According to r2SCAN+rVV10, NbC₂O₄ in Amm2, No. 38 has an E_form of -1.62 eV per atom.

At the r2SCAN+rVV10 level, Tl2Ge2Se5 in C2/c shows an E_form of -0.40 eV per atom.

According to r2SCAN+rVV10, CsScH₃ in P6₃/mmc, No. 194 has an E_form of -0.35 eV per atom.

At the DFT-r2SCAN level, Ti₅Si₃C in P6₃/mcm, No. 193 shows an E_form of -0.87 eV per atom.

According to DFT-PBEsol, KBiO2 in C2/c has an E_form of -1.41 eV per atom.

According to r2SCAN+rVV10, CaI2 in C2/m has an E_form of -1.81 eV per atom. Experiment gives CaI2 (P-3m1) a formation enthalpy of -533.5 kJ/mol, or -1.843 eV/atom (single crystal, 298 K).

At the r2SCAN+rVV10 level, zirconium chloride (ZrCl₄) in Cmmm, No. 65 shows an E_form of -2.09 eV per atom. When ZrCl4 (P2/c) is measured, the formation enthalpy is -980.5 kJ/mol, or -2.032 eV/atom (single crystal, 298 K).

At the DFT-r2SCAN level, YScAs₂ in R3̄m, No. 166 shows an E_form of -1.69 eV per atom.

According to r2SCAN+D4, HgScSI in Pmmn has an E_form of -1.38 eV per atom.

At the r2SCAN+rVV10 level, BaPoO₃ in Pm3̄m, No. 221 shows an E_form of -2.00 eV per atom.

At the DFT-r2SCAN level, ZrSnN₂ in R3m, No. 160 shows an E_form of -0.76 eV per atom.

At the r2SCAN+rVV10 level, KBr₂Cl in P2₁/m, No. 11 shows an E_form of -1.13 eV per atom.

According to DFT-r2SCAN, Tl₂CdAs₂Te₅ in R3m, No. 160 has an E_form of -0.18 eV per atom.

According to r2SCAN+rVV10, HfSn₂S₆ in P3̄m1, No. 164 has an E_form of -0.95 eV per atom.

According to r2SCAN+rVV10, Hg₂TeO₄ in C2/c, No. 15 has an E_form of -0.74 eV per atom.

At the DFT-r2SCAN level, skutterudite LaOs₄As₁₂ shows an E_form of -0.44 eV per atom.